{"compound": "MgNiGa", "space_group": "I4mm", "method": "DFT (PBEsol)", "bulk modulus B0 [GPa]": 89}
{"compound": "SrCaGeO4", "space_group": "Cmcm", "method": "MACE-MPA-0 (machine-learned potential)", "Hill shear modulus [GPa]": 75.26, "E_VRH [GPa]": 189.2, "Poisson's ratio (Voigt–Reuss–Hill average)": 0.257, "isotropic aggregate VP [km/s]": 6.854, "transverse elastic wave velocity in the polycrystal [km/s]": 3.920, "elastic-constant Debye temperature TD [K]": 554.3}